Computed values

When the reaction MoO2Cl2* → MoOCl2* + O* on Mo(321) precovered with 16.2 B per nm² (1.11 nm² cell) is calculated with RPBE//rev-vdW-DF2 (remark: the search may have missed a lower arrangement of the layer), the transition-state energy relative to the gas-phase reactant is -0.49 eV and the ΔΔE_TS (covered − clean, each vs. gas phase) is 3.36 eV. When the reaction Ru(cymene)(chd)* → Ru(cyclo[CH2CHCHCHCHCH])(cymene)* + H* on Ru(0001) precovered with 5.7 CO per nm² (1.59 nm² cell, chd: 1,3-cyclohexadiene, cymene: p-cymene) is calculated with RPBE//rev-vdW-DF2 (remark: any barrier to entering the layer is left out), the transition-state energy relative to the gas-phase reactant is 2.13 eV. We ran optB88-vdW//rev-vdW-DF2 on the reaction Ir(cod)(Cp)* → Ir(cyclo[CCHCHCHCH])(cod)* + H* on Ir(211) precovered with 7.7 NH per nm² (1.82 nm² cell, cod: 1,5-cyclooctadiene) (remark: the same calculation in rev-vdW-DF2 missed its lab check on clean surfaces' barriers; any barrier to entering the layer is left out) and found that its transition-state energy relative to the gas-phase reactant is -0.25 eV.